Simulation summary

Task: estimate the r²SCAN result for ZnBeGe₂N₄ [I4̄2m, #121].
Answer: net magnetic moment μ 0.00 μB per atom

Q: What does LDA against the same mixture relaxed again give for YHf₂N₃ [P3̄m1, #164] (compare: mixture)?
A: The LDA decomposition energy (compound minus competing-phase mixture) is 7 meV per atom.

Task: estimate the r²SCAN result for Cr₃P [I4̄, #82].
Answer: net magnetic moment μ 0.00 μB per atom

Task: estimate the r²SCAN+rVV10 result for Nd₃Bi₇ [Immm, #71].
Answer: cell volume per atom 31.9 Å³/atom

Task: estimate the r²SCAN result for LiFe₆Ge₅ [R3̄m, #166].
Answer: largest atomic magnetic moment 2.54 μ_B, Js 0.01 T, abs((N_↑ − N_↓)/(N_↑ + N_↓)) at EF 10 % and E(lowest non-FM order) − E(FM) -33 meV per magnetic atom

Q: What does diffusion Monte Carlo on cohesion (with LDA's fixed nodes, against r²SCAN) give for Ba₃Sb₂O [Pbam, #55]?
A: The DMC correction to E_coh is -0.09 eV atom⁻¹.

Q: What does r²SCAN give for Mn₂V₃O₈ [C2/m, #12]?
A: The bulk modulus B0 is 152 GPa.

Q: What does r²SCAN give for Li₆O(AsO₄)Br [F4̄3m, #216]?
A: The cell volume per atom is 11.5 Å³/atom.